cubic NbAlBa₂O₆ [#225] | PBEsol | formation energy per atom: -3.11 eV atom⁻¹
LuVO3 [Pnma] | OFR2 | electronic DOS in a window of about ±0.4 eV centered on the Fermi energy: 0.383 states/eV per atom | degree of spin polarisation around EF: 99.95 % | maximum site-projected spin moment: 1.806 μB [lab value: ordered moment 1.18 μB (distorted perovskite, for V, 4.2 K, neutron diffraction)]
tetragonal HgPt₄Sc₅ [#123] | MACE-MPA-0 (machine-learned potential) | elastic tensor component C44: 51.61 GPa | isotropic Poisson ratio (VRH): 0.348 | longitudinal wave speed cL in a polycrystal: 3.892 km s⁻¹ | transverse acoustic velocity vT in polycrystalline form: 1.881 km s⁻¹ | elastic-constant Debye temperature TD: 237.2 K
orthorhombic CuLiS [#63] | PBEsol | volume per atom: 14.3 Å³/atom